DFT results

Compound  Space group  System  Method  Smallest eigenvalue of the on-site force-constant matrix of La [eV/Å²]  on-site IFC of La (intermediate axis) [eV/Å²]  Largest eigenvalue of the on-site force-constant matrix of La [eV/Å²]
rutile SnO2  P42/mnm  La on Sn's site, charge -1  GGA-PBEsol  9.3  18.5  22.5